First-principles data

gaseous ZrCl2Br, name: bromodichlorozirconium by ωB97M-V//ωB97X-D3(BJ) (remark: a ground state's spin is unsure; spin-contaminated) → Zr-centred 4d character of the orbital holding the additional electron in the structurally relaxed anion 67 %, Zr-centred 5s character of the orbital holding the additional electron in the structurally relaxed anion 29 %, r_rms of the extra electron's orbital in the relaxed anion 1.8 Å
gaseous ZrCl4(NHMe2), name: tetrachloro(dimethylamine)zirconium by ωB97M-V//ωB97X-D3(BJ) → Zr-centred 4d character of the orbital holding the additional electron in the structurally relaxed anion 75 %, Cl-centred 3p character of the orbital holding the additional electron in the structurally relaxed anion 15 %, contribution from outside the free atoms' occupied shells to the extra electron's orbital in the optimised anion 9 %, r_rms of the extra electron's orbital in the relaxed anion 1.6 Å
gaseous ZrF2Cl, name: chlorodifluorozirconium by ωB97M-V//ωB97X-D3(BJ) → Zr-centred 4d character of the orbital holding the additional electron in the structurally relaxed anion 52 %, Zr-centred 5s character of the orbital holding the additional electron in the structurally relaxed anion 45 %, r_rms of the extra electron's orbital in the relaxed anion 2.0 Å
gaseous ZrFCl3, name: trichlorofluorozirconium by ωB97M-V//ωB97X-D3(BJ) → Zr-centred 4d character of the orbital holding the additional electron in the structurally relaxed anion 68 %, Zr-centred 5s character of the orbital holding the additional electron in the structurally relaxed anion 12 %, Cl-centred 3p character of the orbital holding the additional electron in the structurally relaxed anion 10 %, contribution from outside the free atoms' occupied shells to the extra electron's orbital in the optimised anion 7 %, r_rms of the extra electron's orbital in the relaxed anion 1.6 Å